Computed values

PBEsol run on Ta2WMo intermetallic (P4/mmm, No. 123) finished: θ_D^el = 300.5 K